DFT results

PET-OMAD-S (machine-learned potential) gives ordered Sc0.5Al0.5N (#164) (-0.75% biaxial strain in the (0001) plane) (remark: without LO-TO splitting) a highest Γ-point phonon frequency of 749 cm⁻¹.